Formula  Space group  Case  Theory  Remark  Energy of substitution [eV]
platinum sulfide (PtS)  P4_2/m  Ag(Pt) (site 2 of 3), site fraction 1/16  HSE06  doubtful: it includes the strain energy of another functional's geometry  1.57
1T-TiS2  P-3m1  Na(Ti), site fraction 1/9  LDA  doubtful: it includes the strain energy of another functional's geometry  5.10
scandium telluride (Sc3Te4)  Cmmm  vanadium-for-Sc substitution (site 1 of 2), site fraction 1/12  PBEsol  -  2.57
IrGe4  P3121  Sb substituting for Ir, 1 in 6  HSE06  doubtful: it includes the strain energy of another functional's geometry  4.13
niobium sulfide (NbS)  P3m1  Ba(Nb), site fraction 1/18  HSE06  -  2.68
PdCoO2 delafossite  -  Na substituting for Co, 1 in 7  r2SCAN  -  1.63
BiTaO4  Pnc2  Sn substituting for Bi, 1 in 4  r2SCAN  -  0.42
Mg2Sn2GeO8  C2/m  Sb(Sn), site fraction 1/4  r2SCAN  doubtful: two programs disagree under PBEsol  2.24
francium zinc telluride (Fr2ZnTe2)  C2/c  I(Te), site fraction 1/12  LDA  doubtful: it includes the strain energy of another functional's geometry  0.09
G-phase MnAl12  -  Fe(Mn), site fraction 1/4  optB88-vdW  doubtful: it includes the strain energy of another functional's geometry  0.04
V-Ga-Al compound VGa2Al8  P-1  Tl(Ga), site fraction 1/6  r2SCAN+SOC  doubtful: it includes the strain energy of another functional's geometry  1.33
Ga5Al3PAs7  P1  Se(As) (site 6 of 7), site fraction 1/14  r2SCAN+rVV10  doubtful  0.63
palladium silicide (Pd2Si)  P31m  Li(Pd) (4-fold site), site fraction 1/18  r2SCAN+rVV10  -  0.54
beta-Ti3Au  Pm-3n  Pd substituting for Ti, 1 in 24  r2SCAN  -  -0.37
A15 Mo3Ge  Pm-3n  Re substituting for Ge, 1 in 8  r2SCAN  -  1.32
Ni-In compound Ni2In3  P-3m1  Bi(In) (11-fold site), site fraction 1/18  HSE06  -  0.68